At the r2SCAN on HSE06 geometries level, the Be<sub>Si</sub> defect in alpha-quartz silica (space group P3<sub>2</sub>21, No. 154) (charge -1, spin 1/2, about C1 symmetry, nucleus: O with 2 Si at 1.62 Å, 2.66 Å from the atom with the most spin) (remark: in a test radical the isotropic part was over 25% off the all-electron value) shows an isotropic ¹⁷O hyperfine constant A<sub>iso</sub> of -9.22 MHz and a ¹⁷O dipolar hyperfine coupling T (A∥ = a<sub>iso</sub> + 2T) of -2.45 MHz. At the r2SCAN level, an O atom (bonded to 1 In and 2 Ga; 3.97 Å from the defect) at an O vacancy holding one H (charge -1; as H on metal; the missing O was bonded to 1 In and 2 Zn; nearest metals Zn at 1.9 Å, In at 2.4 Å, Zn at 2.8 Å, Ga at 3.2 Å and Ga at 3.4 Å) in InGaZnO<sub>4</sub> in a low-density amorphous state at 5.24 g/cm³ (remark: not checked against measurements; a learned potential made the glass; metals trap two of the electrons, and in HSE06 such forms are almost never as stable as charge +1; without the cell's charged background, about 0.2 eV higher per unit of positive charge; with the core hole its sign may differ) shows an initial-state O 1s core-level binding energy shift relative to the O average in the defect-free film of 0.08 eV and an initial-state contribution to the O 1s binding energy shift, referenced to the same atom with no defect present of -0.15 eV.